Computed values

At the DFT (LDA) level, RhSn2 [Pnma] (remark: doubtful: it includes the strain energy of another functional's geometry) shows a relative energy vs. the Fddd polymorph of 73.00 meV atom⁻¹.